Computed values

r2SCAN meta-GGA gives orthorhombic Mg5CdTe2SSe3 (Pmm2) (remark: doubtful: the cell and its end members may not have kept one structure) an energy of mixing from Mg5CdS3Se3 and Mg5CdTe3Se3 in the Pmm2 structure of 16.78 meV/atom.